Calculations on Sc27Os9C34 [No. 8] with r²SCAN+rVV10 yield a volume of 11.8 Å³ per atom.
Calculations on full-Heusler Fe2VGe (double counting: fixed, bands: r2scan, kelvin: 600) with r²SCAN+DMFT at 600 K with a fixed double counting yield a resistivity's change with a tenth of the assumed scattering rate of 44 % and a paramagnet's electronic thermal conductivity at 600 K by DMFT of 5.6 W/(m K).